DFT results

Ra3Gd2MoO9 in P-3m1, no. 164 | r²SCAN | number of electrons in occupied 5d states per Gd atom 1.4 | occupied Gd 5d band center relative to the valence band maximum -2.42 eV | number of electrons in occupied 4f states per Gd atom 7.1 | occupied Gd 4f band center relative to the valence band maximum -1.93 eV | number of electrons in occupied 4d states per Mo atom 3.4 | occupied Mo 4d band center relative to the valence band maximum -4.48 eV
Ba2NiPd3Sn4 in P-4m2, no. 115 | r²SCAN | ε2 at 0.5 eV excluding the intraband (Drude) term 54 | ε2 at 0.75 eV excluding the intraband (Drude) term 52 | ε2 at 1 eV excluding the intraband (Drude) term 30 | ε2 at 1.25 eV excluding the intraband (Drude) term 26 | ε2 at 1.5 eV excluding the intraband (Drude) term 18 | ε2 at 2 eV excluding the intraband (Drude) term 11
Nb4AuIn in Cmmm, no. 65 | r²SCAN | number of electrons in occupied 5p states per In atom 2.4 | occupied In 5p band center relative to the Fermi level -3.33 eV
RaSrPo2 in R-3m, no. 166 | r²SCAN+rVV10 | effective mass of electrons in the (001) plane 0.37 m_0 | conduction-band effective mass along c 0.36 m_0
Ta4SnB3 in P63/mmc, no. 194 | r²SCAN | ε2 at 0.5 eV excluding the intraband (Drude) term 35 | ε2 at 0.75 eV excluding the intraband (Drude) term 36 | ε2 at 1 eV excluding the intraband (Drude) term 32 | ε2 at 1.25 eV excluding the intraband (Drude) term 30 | ε2 at 1.5 eV excluding the intraband (Drude) term 26 | ε2 at 2 eV excluding the intraband (Drude) term 17
BaMgGe in P213, no. 198 | r²SCAN | r2SCAN band gap without spin-orbit coupling 0.79 eV
SrAlGeH in P3m1, no. 156 | r²SCAN with spin–orbit coupling | valence-band spin splitting 31 meV | valence-band linear Rashba/Dresselhaus spin-splitting coefficient 0.84 eV Å | conduction-band spin splitting Δc 6 meV
CaGaGe in P63/mmc, no. 194 | r²SCAN | average Bader charge of Ca 1.37 e | average Bader charge of Ga -0.29 e | average Bader charge of Ge -1.08 e
MoRu3Ga2 in P4/mmm, no. 123 | r²SCAN | average interband dielectric loss factor ε″ over the 800–2500 nm band 19
Sc3Ni4Sn2 in P-3m1, no. 164 | r²SCAN | ε2 at 0.5 eV excluding the intraband (Drude) term 45 | ε2 at 0.75 eV excluding the intraband (Drude) term 37 | ε2 at 1 eV excluding the intraband (Drude) term 26 | ε2 at 1.25 eV excluding the intraband (Drude) term 30 | ε2 at 1.5 eV excluding the intraband (Drude) term 23 | ε2 at 2 eV excluding the intraband (Drude) term 16
FrEuCl3 in I4/mcm | r²SCAN+rVV10 | Js 0.47 T
SrAgZn2Al in Imm2, no. 44 | r²SCAN | average volume per atom 21.1 Å³ per atom
In2CrVO6 in R3, no. 146 | r²SCAN+U | Curie temperature 17 K | magnetic transition temperature (MFA) 39 K | Curie–Weiss temperature 33 K | bandwidth of the spin-wave dispersion 20 meV | Dsw 8.1 meV Å² | exchange constant A 0.14 pJ/m
Ta2Nb3O12 in Pbcn, no. 60 | r²SCAN | second-order elastic constant C44 39.7 GPa | second-order elastic constant C55 20.8 GPa | second-order elastic constant C66 24.5 GPa
Y3Ru3InGa8 in Pm-3m, no. 221 | r²SCAN | average Bader charge of Y 1.60 e | average Bader charge of Ru -1.00 e | average Bader charge of In -0.58 e | average Bader charge of Ga -0.15 e
SrRuAs2 in P4/nmm, no. 129 | r²SCAN | volume-normalised absorption cross-section of a small spherical particle in water over 400–700 nm 20 μm²/μm³ | volume-normalised absorption cross-section of a small spherical particle in water over 700–1350 nm 5.8 μm²/μm³